[r2SCAN+rVV10] Im-3m Ta(100) on Pm-3m Mg3NF3(100) (remark: this method failed a lab check: work of separation): work of interfacial separation = 1.31 J/m^2